Crystal & Symmetry & Case & Method & Remark & Result \\
\hline
monoclinic InCu$_{2}$Pd$_{8}$ & C2/m, No. 12 & - & PBEsol & - & calculated band gap 0.00 eV \\
trigonal NiCo$_{3}$Rh$_{2}$ & P3m1, No. 156 & - & rev-vdW-DF2 & doubtful: it includes the strain energy of another functional's geometry & energy of formation 0.08 eV per atom \\
tetragonal LiOH & P4/nmm, No. 129 & neutral oxygen vacancy defect (v$_\text{O}$), simulation box of 24 atoms & rVV10 & - & calculated widest gap near the Fermi level 3.948 eV; calculated gap between filled and empty levels 3.948 eV \\
orthorhombic W$_{4}$NbTiN$_{6}$ & Pmm2, No. 25 & neutral titanium vacancy defect (v$_\text{Ti}$), simulation box of 48 atoms & AM05 & - & density of states within about 0.4 eV of the Fermi level 0.368 states/eV per atom \\
tetragonal ordered W$_{0.5}$Mo$_{0.5}$Pt & P4/mmm, No. 123 & platinum-site zinc (Zn$_\text{Pt}$), substituted fraction x = 1/16 & r2SCAN & - & lattice constant a 3.830 Å; lattice constant c 4.140 Å; mean distance from the doped site to its 12 nearest neighbours 2.774 Å; change in volume per atom -0.232 % \\
cubic MnCrNb$_{2}$ & Fm-3m, No. 225 & neutral niobium-on-chromium antisite defect (Nb$_\text{Cr}$), simulation box of 32 atoms & SOGGA11 & - & density of states within about 0.4 eV of the Fermi level 0.809 states/eV per atom \\
hexagonal ZnTi$_{6}$As$_{2}$(10-10) surface & P-62m, No. 189 & 5.9 Å thick & HSE06 & - & calculated band gap 0.00 eV \\
orthorhombic GeSiCSn(010) surface & Pmm2, No. 25 & 16.9 Å thick & HSE06 & doubtful & density of states within about 0.2 eV of the Fermi level 0.190 states/eV per atom \\